Relaxed structures from a DFT study of AlH3(N(CH3)3) adsorbed on Al-terminated γ-TiAl(110) precovered with 7.3 Br per nm²

They can include metastable forms and reference structures, such as a clean host or a free molecule. Learned potentials proposed many of the starting structures, and made any amorphous part.

A slab (Al49Br10C3H12NTi36), relaxed in rev-vdW-DF2 with the first 48 atoms held:
111
Lattice="12.1905 0 0 -4.0635 11.2331 0 0 0 27.5" pbc="T T F"
Al 0 1.404 6
Al 4.064 1.404 6
Al 8.127 1.404 6
Al 0 4.212 6
Al 4.064 4.212 6
Al 8.127 4.212 6
Al 0 7.021 6
Al 4.064 7.021 6
Al 8.127 7.021 6
Al 0 9.829 6
Al 4.064 9.829 6
Al 8.127 9.829 6
Ti 2.032 0 7.404
Ti 6.095 0 7.404
Ti 10.159 0 7.404
Ti 2.032 2.808 7.404
Ti 6.095 2.808 7.404
Ti 10.159 2.808 7.404
Ti -2.032 5.617 7.404
Ti 2.032 5.617 7.404
Ti 6.095 5.617 7.404
Ti -2.032 8.425 7.404
Ti 2.032 8.425 7.404
Ti 6.095 8.425 7.404
Al 0 1.404 8.808
Al 4.064 1.404 8.808
Al 8.127 1.404 8.808
Al 0 4.212 8.808
Al 4.064 4.212 8.808
Al 8.127 4.212 8.808
Al 0 7.021 8.808
Al 4.064 7.021 8.808
Al 8.127 7.021 8.808
Al 0 9.829 8.808
Al 4.064 9.829 8.808
Al 8.127 9.829 8.808
Ti 2.032 0 10.212
Ti 6.095 0 10.212
Ti 10.159 0 10.212
Ti 2.032 2.808 10.212
Ti 6.095 2.808 10.212
Ti 10.159 2.808 10.212
Ti -2.032 5.617 10.212
Ti 2.032 5.617 10.212
Ti 6.095 5.617 10.212
Ti -2.032 8.425 10.212
Ti 2.032 8.425 10.212
Ti 6.095 8.425 10.212
Al 4.072 1.431 11.636
Al 8.125 1.38 11.631
Al 4.064 4.236 11.644
Al 8.15 4.187 11.585
Al -0.022 7.011 11.565
Al 4.067 6.987 11.59
Al 8.139 7.064 11.563
Al -0.031 9.824 11.612
Al 4.086 9.825 11.605
Al 0.033 1.409 11.69
Al -0.017 4.149 11.68
Al 8.142 9.9 11.705
Ti 6.171 5.638 12.909
Ti 10.133 5.642 12.918
Ti 2.017 8.326 12.864
Ti -2.031 8.443 12.944
Ti 6.093 2.867 12.981
Ti 1.924 5.576 13.018
Ti 6.156 8.452 12.958
Ti 1.986 11.114 12.951
Ti 2.176 0.102 13.146
Ti 9.972 2.768 13.288
Ti 2.264 2.89 13.258
Ti 10.059 0.017 13.404
Al -0.049 1.47 14.306
Al 4.189 6.921 14.292
Al -0.041 6.996 14.308
Al 8.083 7.053 14.299
Al 7.675 1.352 14.41
Al 8.044 4.276 14.377
Al 3.94 9.723 14.356
Al -0.274 4.263 14.472
Al 4.794 1.402 14.724
Al 7.52 9.689 14.929
H 9.548 3.227 15.041
Al 0.983 9.859 15.036
Al 5.2 4.193 15.081
Br -1.918 9.68 15.161
H 5.562 10.957 15.192
Br 2.723 4.883 15.384
Al 9.839 1.49 15.738
Br 1.994 1.654 15.707
H 8.075 1.476 16.041
Br 8.413 5.754 16.428
Br 4.106 8.298 16.47
Br 0.518 7.956 16.614
Br -0.271 4.448 16.874
Br 4.995 0.31 17.018
Br 7.657 9.256 17.26
Br 5.409 4.019 17.424
H 8.014 0.33 17.802
N 9.829 1.45 17.788
H 8.109 2.715 17.855
H 5.455 10.574 17.884
H 9.686 3.566 18.005
H 11.69 0.467 18.102
C 9.027 0.262 18.218
H -0.435 2.263 18.173
C 9.119 2.671 18.284
C 11.174 1.374 18.437
H 8.966 0.262 19.318
H 9.04 2.607 19.382
H 11.036 1.331 19.529

A slab (Al49Br10C3H12NTi36), relaxed in rev-vdW-DF2 with the first 48 atoms held:
111
Lattice="12.1905 0 0 -4.0635 11.2331 0 0 0 27.5" pbc="T T F"
Al 0 1.404 6
Al 4.064 1.404 6
Al 8.127 1.404 6
Al 0 4.212 6
Al 4.064 4.212 6
Al 8.127 4.212 6
Al 0 7.021 6
Al 4.064 7.021 6
Al 8.127 7.021 6
Al 0 9.829 6
Al 4.064 9.829 6
Al 8.127 9.829 6
Ti 2.032 0 7.404
Ti 6.095 0 7.404
Ti 10.159 0 7.404
Ti 2.032 2.808 7.404
Ti 6.095 2.808 7.404
Ti 10.159 2.808 7.404
Ti -2.032 5.617 7.404
Ti 2.032 5.617 7.404
Ti 6.095 5.617 7.404
Ti -2.032 8.425 7.404
Ti 2.032 8.425 7.404
Ti 6.095 8.425 7.404
Al 0 1.404 8.808
Al 4.064 1.404 8.808
Al 8.127 1.404 8.808
Al 0 4.212 8.808
Al 4.064 4.212 8.808
Al 8.127 4.212 8.808
Al 0 7.021 8.808
Al 4.064 7.021 8.808
Al 8.127 7.021 8.808
Al 0 9.829 8.808
Al 4.064 9.829 8.808
Al 8.127 9.829 8.808
Ti 2.032 0 10.212
Ti 6.095 0 10.212
Ti 10.159 0 10.212
Ti 2.032 2.808 10.212
Ti 6.095 2.808 10.212
Ti 10.159 2.808 10.212
Ti -2.032 5.617 10.212
Ti 2.032 5.617 10.212
Ti 6.095 5.617 10.212
Ti -2.032 8.425 10.212
Ti 2.032 8.425 10.212
Ti 6.095 8.425 10.212
Al 4.076 1.311 11.635
Al 8.105 1.401 11.567
Al 4.106 4.194 11.552
Al 8.085 4.239 11.565
Al 4.079 7.011 11.58
Al 8.12 7.063 11.648
Al 4.071 9.827 11.58
Al -0.011 1.473 11.737
Al 0.014 4.23 11.678
Al -0.021 9.779 11.73
Al 8.127 9.884 11.689
Al -0.011 7.006 11.767
Ti 6.078 2.749 12.904
Ti 6.092 5.599 12.93
Ti 10.081 0.072 13.029
Ti 2.3 2.804 13.046
Ti 9.944 2.909 13.007
Ti 2.229 5.527 13.006
Ti 6.064 8.477 12.965
Ti 2.089 11.144 13.027
Ti 1.972 0.061 13.076
Ti 9.965 5.618 13.091
Ti -2.114 8.444 13.131
Ti 2.188 8.369 13.092
Al 8.04 1.417 14.286
Al -0.053 3.926 14.321
Al 7.839 4.159 14.44
Al 4.224 6.991 14.424
Al 4.209 9.829 14.444
Al 4.292 4.192 14.452
Al 7.374 7.037 14.73
Al 4.978 1.399 14.91
Al 7.155 9.872 14.969
Al 10.858 1.499 15.133
Al 1.265 7.105 15.168
Br -1.749 9.946 15.185
Br 1.51 1.817 15.255
Al 1.587 9.926 15.327
Br -2.321 6.77 15.398
H 4.544 6.876 16.133
H 4.53 4.395 16.233
H 6.902 6.79 16.408
Br 0.615 5.082 16.506
Al 5.671 5.615 16.558
Br 3.705 10.297 16.878
Br 7.547 4.009 17.003
Br 4.532 1.31 17.226
Br 0.69 8.513 17.222
Br 7.533 9.623 17.282
Br 10.632 2.013 17.393
H 3.131 6.236 18.114
H 4.155 7.699 18.23
H 4.059 4.046 18.64
N 5.175 5.852 18.552
C 3.96 6.708 18.659
H 6.503 7.489 18.817
H 5.76 3.895 19.153
C 4.873 4.539 19.186
H 7.19 5.887 19.224
C 6.292 6.516 19.28
H 3.681 6.814 19.72
H 4.571 4.7 20.234
H 6.008 6.662 20.335

A slab (Al49Br10C3H12NTi36), relaxed in rev-vdW-DF2 with the first 48 atoms held:
111
Lattice="12.1905 0 0 -4.0635 11.2331 0 0 0 27.5" pbc="T T F"
Al 0 1.404 6
Al 4.064 1.404 6
Al 8.127 1.404 6
Al 0 4.212 6
Al 4.064 4.212 6
Al 8.127 4.212 6
Al 0 7.021 6
Al 4.064 7.021 6
Al 8.127 7.021 6
Al 0 9.829 6
Al 4.064 9.829 6
Al 8.127 9.829 6
Ti 2.032 0 7.404
Ti 6.095 0 7.404
Ti 10.159 0 7.404
Ti 2.032 2.808 7.404
Ti 6.095 2.808 7.404
Ti 10.159 2.808 7.404
Ti -2.032 5.617 7.404
Ti 2.032 5.617 7.404
Ti 6.095 5.617 7.404
Ti -2.032 8.425 7.404
Ti 2.032 8.425 7.404
Ti 6.095 8.425 7.404
Al 0 1.404 8.808
Al 4.064 1.404 8.808
Al 8.127 1.404 8.808
Al 0 4.212 8.808
Al 4.064 4.212 8.808
Al 8.127 4.212 8.808
Al 0 7.021 8.808
Al 4.064 7.021 8.808
Al 8.127 7.021 8.808
Al 0 9.829 8.808
Al 4.064 9.829 8.808
Al 8.127 9.829 8.808
Ti 2.032 0 10.212
Ti 6.095 0 10.212
Ti 10.159 0 10.212
Ti 2.032 2.808 10.212
Ti 6.095 2.808 10.212
Ti 10.159 2.808 10.212
Ti -2.032 5.617 10.212
Ti 2.032 5.617 10.212
Ti 6.095 5.617 10.212
Ti -2.032 8.425 10.212
Ti 2.032 8.425 10.212
Ti 6.095 8.425 10.212
Al 4.069 1.403 11.646
Al -0.01 1.451 11.606
Al -0.043 4.217 11.638
Al 4.052 4.213 11.606
Al 8.151 4.194 11.608
Al 8.167 7 11.598
Al 8.153 9.825 11.57
Al 8.128 1.397 11.656
Al -0.004 7.028 11.657
Al 4.054 7.032 11.668
Al 0.018 9.842 11.671
Al 4.051 9.823 11.685
Ti 6.109 5.655 12.929
Ti 1.978 0.067 13.017
Ti 2.023 2.827 12.975
Ti 6.099 2.779 12.958
Ti 1.963 5.617 12.97
Ti 6.141 8.419 12.987
Ti -1.983 8.454 12.97
Ti 6.197 11.193 12.951
Ti 2.052 8.389 13.056
Ti 1.986 11.227 13.052
Ti 10.107 2.858 13.233
Ti 10.157 5.61 13.245
Al 8.422 1.157 14.331
Al 0.137 4.175 14.34
Al 7.837 4.34 14.326
Al 4.184 4.386 14.304
Al 8.093 7.085 14.345
Al -0.083 1.409 14.387
Al 8.176 9.851 14.353
Al -0.49 7.119 14.763
Al -0.644 9.883 14.751
H 9.486 2.538 14.99
H 9.69 5.966 15.027
Al 5.251 9.823 15.04
Al 5.23 6.952 15.073
Br 2.491 6.698 15.221
Br 1.928 9.818 15.22
Br 6.297 1.785 15.411
Al 2.454 1.179 15.451
Al 10.002 4.234 15.645
H 8.212 4.245 15.955
Br 3.377 3.281 16.484
Br 8.352 8.479 16.516
Br 0.302 1.11 16.896
Br -0.261 7.309 17.13
Br -0.624 10.886 17.149
Br 4.867 10.36 17.292
Br 5.391 6.36 17.35
H 9.886 1.944 17.594
H 8.291 2.771 17.56
N 9.967 4.08 17.695
H 8.124 5.157 17.828
C 9.298 2.777 17.998
H -0.257 3.308 17.975
H 9.606 6.145 18.065
H -0.423 5.072 18.234
C 9.128 5.179 18.269
C -0.896 4.097 18.382
H 9.214 2.662 19.09
H 9.053 5.029 19.358
H -1.055 3.918 19.458

A slab (Al49Br10C3H12NTi36), relaxed in rev-vdW-DF2 with the first 48 atoms held:
111
Lattice="12.1905 0 0 -4.0635 11.2331 0 0 0 27.5" pbc="T T F"
Al 0 1.404 6
Al 4.064 1.404 6
Al 8.127 1.404 6
Al 0 4.212 6
Al 4.064 4.212 6
Al 8.127 4.212 6
Al 0 7.021 6
Al 4.064 7.021 6
Al 8.127 7.021 6
Al 0 9.829 6
Al 4.064 9.829 6
Al 8.127 9.829 6
Ti 2.032 0 7.404
Ti 6.095 0 7.404
Ti 10.159 0 7.404
Ti 2.032 2.808 7.404
Ti 6.095 2.808 7.404
Ti 10.159 2.808 7.404
Ti -2.032 5.617 7.404
Ti 2.032 5.617 7.404
Ti 6.095 5.617 7.404
Ti -2.032 8.425 7.404
Ti 2.032 8.425 7.404
Ti 6.095 8.425 7.404
Al 0 1.404 8.808
Al 4.064 1.404 8.808
Al 8.127 1.404 8.808
Al 0 4.212 8.808
Al 4.064 4.212 8.808
Al 8.127 4.212 8.808
Al 0 7.021 8.808
Al 4.064 7.021 8.808
Al 8.127 7.021 8.808
Al 0 9.829 8.808
Al 4.064 9.829 8.808
Al 8.127 9.829 8.808
Ti 2.032 0 10.212
Ti 6.095 0 10.212
Ti 10.159 0 10.212
Ti 2.032 2.808 10.212
Ti 6.095 2.808 10.212
Ti 10.159 2.808 10.212
Ti -2.032 5.617 10.212
Ti 2.032 5.617 10.212
Ti 6.095 5.617 10.212
Ti -2.032 8.425 10.212
Ti 2.032 8.425 10.212
Ti 6.095 8.425 10.212
Al -0.015 1.446 11.593
Al 4.051 1.399 11.628
Al 8.133 4.177 11.605
Al 8.134 7 11.597
Al -0.038 9.847 11.626
Al 8.141 9.84 11.581
Al 8.119 1.367 11.65
Al 4.071 4.239 11.665
Al -0.01 4.257 11.677
Al -0.005 7.014 11.672
Al 4.099 7.037 11.697
Al 4.069 9.809 11.677
Ti 2.016 2.875 12.907
Ti 6.152 11.228 12.944
Ti 1.958 0.041 13.045
Ti 6.052 2.755 12.959
Ti 6.182 5.578 13.043
Ti 2.066 5.685 13.042
Ti -2.084 8.39 12.976
Ti 1.963 8.482 12.988
Ti 6.219 8.455 13.008
Ti 10.137 2.787 13.054
Ti 10.094 5.613 13.092
Ti 2.013 11.164 13.123
H 1.756 1.489 14.12
Al -0.167 9.824 14.316
Al 8.178 9.845 14.281
Al 4.198 1.448 14.42
Al 8.106 4.167 14.408
Al -0.177 1.469 14.456
Al 8.062 7.022 14.485
Al 4.911 6.989 14.84
Al 5.056 4.199 15.013
Br 1.847 4.133 15.135
Al -1.042 4.186 15.109
Al 9.129 1.575 15.164
Br 2.415 7.329 15.191
Al -1.378 7.016 15.306
Al 5.475 9.679 15.278
Br 3.131 10.897 15.511
Al 2.046 0.467 15.766
H 3.334 1.64 15.923
H 0.648 1.492 16.009
Br 7.878 3.025 16.731
Br 8.604 6.883 16.889
Br 10.216 0.21 17.084
Br -0.153 7.651 17.239
Br 5.155 8.021 17.161
Br 4.597 4.219 17.325
Br -0.849 3.945 17.442
H 0.038 10.36 17.572
N 2.249 0.167 17.769
H -2.208 9.31 17.767
H 4.242 0.901 17.855
H -3.653 10.358 17.97
H 2.297 2.272 18.106
C -0.373 11.22 18.114
C -2.598 10.22 18.235
H 0.681 1.523 18.275
C 1.752 1.39 18.468
H -0.283 11.033 19.196
H -2.507 10.128 19.33
H 1.923 1.274 19.551

A slab (Al49Br10C3H12NTi36), relaxed in rev-vdW-DF2 with the first 48 atoms held:
111
Lattice="12.1905 0 0 -4.0635 11.2331 0 0 0 27.5" pbc="T T F"
Al 0 1.404 6
Al 4.064 1.404 6
Al 8.127 1.404 6
Al 0 4.212 6
Al 4.064 4.212 6
Al 8.127 4.212 6
Al 0 7.021 6
Al 4.064 7.021 6
Al 8.127 7.021 6
Al 0 9.829 6
Al 4.064 9.829 6
Al 8.127 9.829 6
Ti 2.032 0 7.404
Ti 6.095 0 7.404
Ti 10.159 0 7.404
Ti 2.032 2.808 7.404
Ti 6.095 2.808 7.404
Ti 10.159 2.808 7.404
Ti -2.032 5.617 7.404
Ti 2.032 5.617 7.404
Ti 6.095 5.617 7.404
Ti -2.032 8.425 7.404
Ti 2.032 8.425 7.404
Ti 6.095 8.425 7.404
Al 0 1.404 8.808
Al 4.064 1.404 8.808
Al 8.127 1.404 8.808
Al 0 4.212 8.808
Al 4.064 4.212 8.808
Al 8.127 4.212 8.808
Al 0 7.021 8.808
Al 4.064 7.021 8.808
Al 8.127 7.021 8.808
Al 0 9.829 8.808
Al 4.064 9.829 8.808
Al 8.127 9.829 8.808
Ti 2.032 0 10.212
Ti 6.095 0 10.212
Ti 10.159 0 10.212
Ti 2.032 2.808 10.212
Ti 6.095 2.808 10.212
Ti 10.159 2.808 10.212
Ti -2.032 5.617 10.212
Ti 2.032 5.617 10.212
Ti 6.095 5.617 10.212
Ti -2.032 8.425 10.212
Ti 2.032 8.425 10.212
Ti 6.095 8.425 10.212
Al -0.015 1.446 11.593
Al 4.051 1.399 11.628
Al 8.133 4.177 11.605
Al 8.134 7 11.597
Al -0.039 9.846 11.627
Al 8.141 9.839 11.581
Al 8.12 1.366 11.65
Al 4.071 4.238 11.665
Al -0.01 4.256 11.676
Al -0.005 7.014 11.673
Al 4.099 7.036 11.698
Al 4.069 9.809 11.678
Ti 2.015 2.874 12.908
Ti 6.154 11.227 12.943
Ti 1.959 0.04 13.043
Ti 6.053 2.755 12.959
Ti 6.182 5.577 13.043
Ti 2.067 5.685 13.042
Ti -2.084 8.389 12.977
Ti 1.962 8.482 12.988
Ti 6.219 8.454 13.009
Ti 10.138 2.786 13.055
Ti 10.094 5.612 13.091
Ti 2.012 11.164 13.121
H 1.759 1.488 14.121
Al -0.166 9.825 14.317
Al 8.179 9.844 14.281
Al 4.198 1.45 14.42
Al 8.106 4.166 14.408
Al -0.176 1.468 14.457
Al 8.063 7.021 14.485
Al 4.912 6.987 14.841
Al 5.06 4.197 15.014
Br 1.847 4.133 15.135
Al -1.043 4.183 15.109
Al 9.129 1.575 15.165
Br 2.416 7.33 15.191
Al -1.38 7.015 15.304
Al 5.478 9.676 15.28
Br 3.136 10.898 15.509
Al 2.046 0.462 15.765
H 3.332 1.639 15.921
H 0.65 1.489 16.008
Br 7.877 3.022 16.732
Br 8.604 6.881 16.89
Br 10.223 0.207 17.082
Br -0.152 7.639 17.24
Br 5.154 8.017 17.162
Br 4.596 4.216 17.325
Br -0.847 3.938 17.442
H 0.042 10.344 17.562
N 2.26 0.162 17.767
H 4.258 0.886 17.834
H -2.208 9.307 17.77
H -3.645 10.362 17.988
H 2.32 2.267 18.099
C -0.36 11.21 18.102
C -2.587 10.219 18.241
H 0.701 1.526 18.279
C 1.772 1.389 18.467
H -0.263 11.03 19.185
H -2.486 10.126 19.335
H 1.948 1.274 19.549

A slab (Al49Br10C3H12NTi36), relaxed in rev-vdW-DF2 with the first 48 atoms held:
111
Lattice="12.1905 0 0 -4.0635 11.2331 0 0 0 27.5" pbc="T T F"
Al 0 1.404 6
Al 4.064 1.404 6
Al 8.127 1.404 6
Al 0 4.212 6
Al 4.064 4.212 6
Al 8.127 4.212 6
Al 0 7.021 6
Al 4.064 7.021 6
Al 8.127 7.021 6
Al 0 9.829 6
Al 4.064 9.829 6
Al 8.127 9.829 6
Ti 2.032 0 7.404
Ti 6.095 0 7.404
Ti 10.159 0 7.404
Ti 2.032 2.808 7.404
Ti 6.095 2.808 7.404
Ti 10.159 2.808 7.404
Ti -2.032 5.617 7.404
Ti 2.032 5.617 7.404
Ti 6.095 5.617 7.404
Ti -2.032 8.425 7.404
Ti 2.032 8.425 7.404
Ti 6.095 8.425 7.404
Al 0 1.404 8.808
Al 4.064 1.404 8.808
Al 8.127 1.404 8.808
Al 0 4.212 8.808
Al 4.064 4.212 8.808
Al 8.127 4.212 8.808
Al 0 7.021 8.808
Al 4.064 7.021 8.808
Al 8.127 7.021 8.808
Al 0 9.829 8.808
Al 4.064 9.829 8.808
Al 8.127 9.829 8.808
Ti 2.032 0 10.212
Ti 6.095 0 10.212
Ti 10.159 0 10.212
Ti 2.032 2.808 10.212
Ti 6.095 2.808 10.212
Ti 10.159 2.808 10.212
Ti -2.032 5.617 10.212
Ti 2.032 5.617 10.212
Ti 6.095 5.617 10.212
Ti -2.032 8.425 10.212
Ti 2.032 8.425 10.212
Ti 6.095 8.425 10.212
Al 8.136 1.411 11.571
Al 8.126 4.229 11.567
Al 0.016 7.033 11.623
Al 4.063 6.988 11.596
Al 8.101 7.073 11.578
Al 4.067 9.821 11.579
Al 0.02 1.431 11.709
Al 4.059 1.365 11.697
Al 0.015 4.211 11.705
Al 4.053 4.168 11.651
Al 0.007 9.821 11.7
Al 8.113 9.862 11.673
Ti 6.181 2.784 12.938
Ti 6.06 5.611 12.925
Ti 10.083 5.739 12.89
Ti 10.116 0.06 12.979
Ti 10.07 2.858 13.044
Ti 2.087 5.61 13.006
Ti 2.131 8.365 13.014
Ti 6.024 8.422 12.983
Ti 2.111 11.197 13.007
Ti 2.102 2.764 13.136
Ti -2.077 8.456 13.064
Ti -2.058 11.203 13.093
Al 8.118 1.429 14.435
Al 8.102 4.242 14.393
Al 7.898 7.046 14.356
Al 0.067 7.082 14.356
Al 4.11 9.817 14.419
Al 7.586 9.851 14.527
Al 4.32 7.017 14.585
Al 4.91 1.366 14.842
Al 4.824 4.194 14.771
Al -0.882 4.28 14.821
Al 11.152 1.448 15.015
Al 1.131 9.755 15.055
Br 2.366 1.253 15.321
Br 2.239 4.424 15.26
Br -2.334 9.354 15.472
Br 7.987 5.656 16.51
Br 8.188 0.042 16.591
Br -0.479 5.874 16.632
Br 5.107 2.85 16.921
Br 4.123 6.99 16.949
Br -0.63 1.85 17.282
Br 0.714 9.652 17.327
H 7.061 8.415 17.732
H 7.054 10.21 17.894
H -2.497 7.923 18.267
C 6.803 9.259 18.386
H -2.527 10.64 18.47
H 5.718 9.23 18.586
Al -2.609 9.219 19.225
N 7.57 9.152 19.649
H 7.515 7.039 19.651
H 7.471 11.228 20.027
C 7.244 7.869 20.317
H 6.166 7.818 20.544
C 7.22 10.288 20.535
H -1.97 9.105 20.695
H 6.141 10.274 20.768
H 7.822 7.789 21.246
H 7.799 10.213 21.464

A slab (Al49Br10C3H12NTi36), relaxed in rev-vdW-DF2 with the first 48 atoms held:
111
Lattice="12.1905 0 0 -4.0635 11.2331 0 0 0 30" pbc="T T F"
Al 0 1.404 6
Al 4.064 1.404 6
Al 8.127 1.404 6
Al 0 4.212 6
Al 4.064 4.212 6
Al 8.127 4.212 6
Al 0 7.021 6
Al 4.064 7.021 6
Al 8.127 7.021 6
Al 0 9.829 6
Al 4.064 9.829 6
Al 8.127 9.829 6
Ti 2.032 0 7.404
Ti 6.095 0 7.404
Ti 10.159 0 7.404
Ti 2.032 2.808 7.404
Ti 6.095 2.808 7.404
Ti 10.159 2.808 7.404
Ti -2.032 5.617 7.404
Ti 2.032 5.617 7.404
Ti 6.095 5.617 7.404
Ti -2.032 8.425 7.404
Ti 2.032 8.425 7.404
Ti 6.095 8.425 7.404
Al 0 1.404 8.808
Al 4.064 1.404 8.808
Al 8.127 1.404 8.808
Al 0 4.212 8.808
Al 4.064 4.212 8.808
Al 8.127 4.212 8.808
Al 0 7.021 8.808
Al 4.064 7.021 8.808
Al 8.127 7.021 8.808
Al 0 9.829 8.808
Al 4.064 9.829 8.808
Al 8.127 9.829 8.808
Ti 2.032 0 10.212
Ti 6.095 0 10.212
Ti 10.159 0 10.212
Ti 2.032 2.808 10.212
Ti 6.095 2.808 10.212
Ti 10.159 2.808 10.212
Ti -2.032 5.617 10.212
Ti 2.032 5.617 10.212
Ti 6.095 5.617 10.212
Ti -2.032 8.425 10.212
Ti 2.032 8.425 10.212
Ti 6.095 8.425 10.212
Al 8.138 1.412 11.569
Al 8.131 4.231 11.57
Al 0.013 7.041 11.621
Al 4.059 6.984 11.594
Al 8.105 7.073 11.582
Al 4.067 9.821 11.576
Al 0.014 1.433 11.7
Al 4.062 1.367 11.692
Al 0.012 4.21 11.702
Al 4.05 4.167 11.65
Al 0.004 9.821 11.705
Al 8.114 9.859 11.672
Ti 6.186 2.783 12.933
Ti 6.054 5.605 12.922
Ti 10.093 5.751 12.901
Ti 10.115 0.055 12.976
Ti 2.073 5.607 13.008
Ti 2.138 8.363 13.014
Ti 6.023 8.418 12.972
Ti 2.113 11.195 13.002
Ti 2.094 2.761 13.129
Ti 10.072 2.849 13.051
Ti -2.089 8.47 13.108
Ti -2.058 11.225 13.069
Al 0.067 7.088 14.348
Al 8.119 1.426 14.437
Al 8.112 4.241 14.393
Al 7.884 7.041 14.356
Al 4.107 9.809 14.424
Al 7.579 9.85 14.524
Al 4.303 7.009 14.574
Al 4.928 1.355 14.845
Al 4.833 4.19 14.777
Al -0.797 4.272 14.767
Al 11.149 1.436 15.028
Al 1.117 9.75 15.045
Br 2.38 1.213 15.31
Br 2.247 4.406 15.252
Br -2.439 9.275 15.604
Br 7.973 5.667 16.51
Br 8.168 0.003 16.576
Br -0.479 5.847 16.633
Br 5.149 2.817 16.899
Br 4.173 7.009 16.936
Br 11.589 1.578 17.302
Br 0.658 9.645 17.32
H 2.057 3.699 18.081
H 1.595 6.256 18.852
H -0.194 4.661 19.322
Al 2.572 3.491 19.592
H 4.076 3.964 19.92
C 1.848 6.281 19.919
H 2.926 6.457 20.021
H 2.026 2.184 20.358
C 0.056 4.71 20.39
H 1.29 7.097 20.41
N 1.507 4.976 20.539
H -0.183 3.745 20.855
H -0.533 5.511 20.869
C 1.868 4.994 21.974
H 2.948 5.165 22.07
H 1.619 4.023 22.421
H 1.32 5.795 22.5

A slab (Al48Br10Ti36), relaxed in rev-vdW-DF2 with the first 48 atoms held:
94
Lattice="12.1905 0 0 -4.0635 11.2331 0 0 0 27.5" pbc="T T F"
Al 0 1.404 6
Al 4.064 1.404 6
Al 8.127 1.404 6
Al 0 4.212 6
Al 4.064 4.212 6
Al 8.127 4.212 6
Al 0 7.021 6
Al 4.064 7.021 6
Al 8.127 7.021 6
Al 0 9.829 6
Al 4.064 9.829 6
Al 8.127 9.829 6
Ti 2.032 0 7.404
Ti 6.095 0 7.404
Ti 10.159 0 7.404
Ti 2.032 2.808 7.404
Ti 6.095 2.808 7.404
Ti 10.159 2.808 7.404
Ti -2.032 5.617 7.404
Ti 2.032 5.617 7.404
Ti 6.095 5.617 7.404
Ti -2.032 8.425 7.404
Ti 2.032 8.425 7.404
Ti 6.095 8.425 7.404
Al 0 1.404 8.808
Al 4.064 1.404 8.808
Al 8.127 1.404 8.808
Al 0 4.212 8.808
Al 4.064 4.212 8.808
Al 8.127 4.212 8.808
Al 0 7.021 8.808
Al 4.064 7.021 8.808
Al 8.127 7.021 8.808
Al 0 9.829 8.808
Al 4.064 9.829 8.808
Al 8.127 9.829 8.808
Ti 2.032 0 10.212
Ti 6.095 0 10.212
Ti 10.159 0 10.212
Ti 2.032 2.808 10.212
Ti 6.095 2.808 10.212
Ti 10.159 2.808 10.212
Ti -2.032 5.617 10.212
Ti 2.032 5.617 10.212
Ti 6.095 5.617 10.212
Ti -2.032 8.425 10.212
Ti 2.032 8.425 10.212
Ti 6.095 8.425 10.212
Al 4.082 1.335 11.634
Al 8.102 1.396 11.586
Al 4.094 4.213 11.569
Al 8.104 4.235 11.569
Al 4.056 7.009 11.596
Al 8.141 7.058 11.634
Al 4.055 9.824 11.598
Al -0.008 1.429 11.727
Al 0.02 4.202 11.664
Al 0.005 7.012 11.718
Al -0.022 9.8 11.714
Al 8.123 9.86 11.704
Ti 6.105 2.795 12.928
Ti 6.087 5.637 12.905
Ti 10.064 0.021 13.037
Ti 2.243 2.777 12.993
Ti 9.988 2.846 13.014
Ti 2.132 5.536 13.01
Ti 10.084 5.573 12.974
Ti 6.044 8.42 13.007
Ti 1.999 0.028 13.074
Ti -2.067 8.437 13.084
Ti 2.106 8.407 13.068
Ti 2.05 11.189 13.072
Al 8.059 1.424 14.317
Al -0.074 3.893 14.321
Al 4.248 4.207 14.3
Al 4.069 6.971 14.324
Al 7.992 4.179 14.378
Al 4.169 9.811 14.47
Al 7.319 9.9 14.864
Al 5.087 1.487 15.022
Al 0.773 7.215 15.005
Al 10.89 1.454 15.138
Br 1.689 1.809 15.243
Br -1.857 6.741 15.191
Al 6.889 7.125 15.17
Br -2.301 9.884 15.274
Al 1.543 9.937 15.358
Br 0.845 5.082 16.382
Br 7.492 5.211 16.671
Br 3.619 10.195 16.894
Br 7.067 8.754 17.118
Br 0.438 8.676 17.167
Br 4.809 1.888 17.296
Br 10.737 1.668 17.44
